DFT results

crystal, space group, system, theory, remark, result
BiBO3, P21/c, "(001) surface, 7.9 Å film", DFT (LDA), -, ionisation energy 6.14 eV
Y3Ca, P63/mmc, "hafnium on the calcium site, substitution level 1/6", vdW-DF2, doubtful: it includes the strain energy of another functional's geometry, energy of substitution 0.03 eV
BaPbZr2O6, Cm, "S substituting for O (site 4 of 4), 1 in 18", r2SCANh, -, calculated width of the largest electronic gap close to EF 4.386 eV; calculated ε(lowest unoccupied) − ε(highest occupied) 4.386 eV
TiHf2GeO8, P2, "neutral hafnium vacancy (site 2 of 2), supercell size: 36 atoms", GW (G0W0 from r2SCAN), -, calculated width of the largest electronic gap close to EF 2.136 eV; calculated ε(lowest unoccupied) − ε(highest occupied) 2.136 eV